formula	space group	case	functional	remark	result
CuTe2Se2	P-1	H_i^0, 30-atom cell	DFT-HSE06	-	near-Fermi-level density of states (DOS, window half-width ≈ 0.4 eV) 0.266 states/eV per atom
ScMnFe4	F-43m	neutral Fe-on-Mn antisite, 24-atom cell	r2SCAN+rVV10	-	near-Fermi-level density of states (DOS, window half-width ≈ 0.4 eV) 1.090 states/eV per atom; spin polarization around the Fermi energy -55.11 %; net spin magnetization integrated over the cell 50.47 Bohr magnetons; max. atomic spin moment m_s 3.822 Bohr magnetons
Hf2Ir2CoNiAl2	P-4m2	Ru_Ir (site 1 of 2), 1 in 8	DFT-PBEsol	-	near-Fermi-level density of states (DOS, window half-width ≈ 0.4 eV) 0.516 states/eV per atom; spin polarization around the Fermi energy 11.98 %; max. atomic spin moment m_s 0.928 Bohr magnetons
Y6Si2SbTe3	P-1	v_Te^0 (site 2 of 2), 36-atom cell	DFT-r2SCAN	-	near-Fermi-level density of states (DOS, window half-width ≈ 0.4 eV) 0.307 states/eV per atom
Ta3Nb4N7	I4/mmm	B_N (site 4 of 4), 14.3% B	r2SCAN-L	-	near-Fermi-level density of states (DOS, window half-width ≈ 0.4 eV) 0.401 states/eV per atom
LaRhSn5	P4/mmm	Sb substituting for Sn (11-fold site), 1 in 20	DFT-r2SCAN	doubtful: the cells may differ in a second way, such as a distortion that only some of them made, so their differences needn't come from the stated change	near-Fermi-level density of states (DOS, window half-width ≈ 0.4 eV) 0.411 states/eV per atom
Sc2Ir3Rh3B4	P2/m	Fe_Ir (site 1 of 2), 1 in 6	HISS	-	near-Fermi-level density of states (DOS, window half-width ≈ 0.4 eV) 0.121 states/eV per atom
La5In2As	I4/mcm	As_In^0, 32-atom cell	DFT-HSE06	-	near-Fermi-level density of states (DOS, window half-width ≈ 0.4 eV) 0.763 states/eV per atom
Hf3TiS4Se4	P-3m1	Cl_S (site 2 of 2), 1 in 12	rVV10	-	near-Fermi-level density of states (DOS, window half-width ≈ 0.4 eV) 0.284 states/eV per atom
Au3Sb2	P21/c	Ga_Au (6-fold site), 1 in 18	DFT-HSE06	-	near-Fermi-level density of states (DOS, window half-width ≈ 0.4 eV) 0.312 states/eV per atom
HfSnSSe3	P2/m	-	rev-vdW-DF2	-	near-Fermi-level density of states (DOS, window half-width ≈ 0.4 eV) 0.303 states/eV per atom
pyrite-type Ir3Te8	R-3	-	DFT-r2SCAN	-	near-Fermi-level density of states (DOS, window half-width ≈ 0.4 eV) 0.318 states/eV per atom
ZrCuGa	Imm2	Cu_Zr^0 (site 2 of 2), 24-atom cell	DFT-PBEsol	-	near-Fermi-level density of states (DOS, window half-width ≈ 0.4 eV) 0.598 states/eV per atom
Ag3In4Sn	P3m1	Sb_Sn, 1 in 4	PBEsol+D3	doubtful: the cells may differ in a second way, such as a distortion that only some of them made, so their differences needn't come from the stated change	near-Fermi-level density of states (DOS, window half-width ≈ 0.4 eV) 0.380 states/eV per atom
4H-Ag	P63/mmc	-	DFT-HSE06	-	near-Fermi-level density of states (DOS, window half-width ≈ 0.4 eV) 0.225 states/eV per atom
Ti3AlC2 MAX phase	-	-	mBEEF	-	near-Fermi-level density of states (DOS, window half-width ≈ 0.4 eV) 0.298 states/eV per atom
ScPtZn	Cmcm	Pt_Sc^0, 36-atom cell	DFT-HSE06	-	near-Fermi-level density of states (DOS, window half-width ≈ 0.4 eV) 0.395 states/eV per atom
YbAgBi	P63mc	As_Bi, 1 in 12	DFT-PBEsol	doubtful: the average over energy may be far from the value at the Fermi level itself, and can even change the other way	near-Fermi-level density of states (DOS, window half-width ≈ 0.4 eV) 3.402 states/eV per atom
YPtAg2	I4/mmm	Cu_Ag, 1 in 18	DFT-r2SCAN	-	near-Fermi-level density of states (DOS, window half-width ≈ 0.4 eV) 0.295 states/eV per atom
Ni7Sn8	P2/m	v_Sn^0 (next to 5 Ni and 1 Sn), 30-atom cell	DFT (LDA)	-	near-Fermi-level density of states (DOS, window half-width ≈ 0.4 eV) 0.517 states/eV per atom
beta-MoGe2	-	Cd_Ge, 1 in 18	OFR2	-	near-Fermi-level density of states (DOS, window half-width ≈ 0.4 eV) 0.332 states/eV per atom
Ta16V2N9	C2/m	middle pair	DFT-HSE06	-	near-Fermi-level density of states (DOS, window half-width ≈ 0.4 eV) 0.307 states/eV per atom
Hf2Zn	I4/mmm	-	N12	-	near-Fermi-level density of states (DOS, window half-width ≈ 0.4 eV) 0.727 states/eV per atom
TaCuGe2	P4/nmm	v_Ge^0 (next to 4 Cu and 4 Ta), 32-atom cell	DFT-PBEsol	-	near-Fermi-level density of states (DOS, window half-width ≈ 0.4 eV) 0.289 states/eV per atom
Au2Cu13	P-1	Hg substituting for Au, 1 in 4	DFT-PBEsol	-	near-Fermi-level density of states (DOS, window half-width ≈ 0.4 eV) 0.299 states/eV per atom
Y4Zn3Ga	R-3m	v_Y^0 (next to 1 Ga and 7 Zn), 32-atom cell	DFT-HSE06	-	near-Fermi-level density of states (DOS, window half-width ≈ 0.4 eV) 0.630 states/eV per atom
cubic perovskite SrFeO3	Pm-3m	-	r2SCAN+rVV10	doubtful	near-Fermi-level density of states (DOS, window half-width ≈ 0.4 eV) 0.154 states/eV per atom; spin polarization around the Fermi energy -0.92 %
Co6AlSi	P4/mmm	neutral Co vacancy (next to 4 Al and 8 Co), 32-atom cell	SOGGA	-	near-Fermi-level density of states (DOS, window half-width ≈ 0.4 eV) 1.276 states/eV per atom; spin polarization around the Fermi energy -54.06 %; net spin magnetization integrated over the cell 24.59 Bohr magnetons; max. atomic spin moment m_s 1.517 Bohr magnetons
Ta6C5N	Amm2	-	OFR2	-	near-Fermi-level density of states (DOS, window half-width ≈ 0.4 eV) 0.474 states/eV per atom
NbRh2Pd	P4/mmm	-	revTPSS	-	near-Fermi-level density of states (DOS, window half-width ≈ 0.4 eV) 0.644 states/eV per atom
Hf3Ti4CN6	R3m	Sn_Ti (site 3 of 4), 25% Sn	DFT-HSE06	-	near-Fermi-level density of states (DOS, window half-width ≈ 0.4 eV) 0.200 states/eV per atom
TiPtTe4	P-3m1	As substituting for Te (next to 3 Ti), 1 in 16	HISS	doubtful	near-Fermi-level density of states (DOS, window half-width ≈ 0.4 eV) 0.133 states/eV per atom